Formula & Symmetry & System & Method & Result \\
\hline
La$_2$ScIr$_4$Ga$_3$ & P$\bar{4}$m2, No. 115 & - & DFT-r2SCAN & absorption cross section per unit volume of a small sphere in water from 400 to 700 nm 12 μm²/μm³; absorption cross section per unit volume of a small sphere in water from 700 to 1350 nm 4.9 μm²/μm³ \\
NbCoAu & Cmcm & - & DFT-r2SCAN & highest spin moment in any atom-centred sphere 1.27 μ_B \\
TaNbSe4 & C2/m & - & r²SCAN+rVV10 & absolute value of eQV_zz/h at the niobium nucleus 58.3 MHz; highest Nb NQR frequency 9.72 MHz \\
WPt$_5$Zn$_4$ & P4/mmm, No. 123 & - & DFT-r2SCAN & unscreened plasma frequency 5.66 eV; root-mean-square Fermi velocity 8.12 ×10⁵ m/s; ρλ 13.2 ×10⁻¹⁶ Ω m²; minimum plasma frequency 4.83 eV; largest intraband plasma frequency 6.03 eV; ρλ along the most favorable axis 11.7 ×10⁻¹⁶ Ω m² \\
Sr$_3$Cu$_2$Zn$_2$Bi$_4$ & P$\bar{3}$m1, No. 164 & - & r²SCAN+rVV10 & electronic density of states N(E$_F$) with SO coupling 0.01 per eV per atom \\
Sr2Pd3Sn4 & Fmmm & 119Sn Mössbauer spectrum & DFT-r2SCAN & Sn isomer shift relative to CaSnO$_3$ or SnO$_2$ 2.17 mm/s; quadrupole splitting ΔE$_Q$ of Sn 1.32 mm/s; V$_{zz}$(Sn) -15.8 ×10²¹ V/m²; η$_Q$(Sn) 0.22 \\
CeRhSi & Pnma, No. 62 & - & DFT-r2SCAN & average partial charge on cerium by Bader partitioning 1.28 e; average partial charge on rhodium by Bader partitioning -1.08 e; average partial charge on silicon by Bader partitioning -0.20 e \\
TlYBr$_4$ & C2/m, No. 12 & - & r²SCAN+rVV10 shifted to the HSE06 gap & refractive index extrapolated to infinite wavelength 1.97; high-frequency dielectric constant 3.86; RI at 589 nm 2.03; zero-frequency electronic birefringence Δn(0) 0.115; birefringence value (Δn) at λ = 589 nm 0.136; Abbe value 21 \\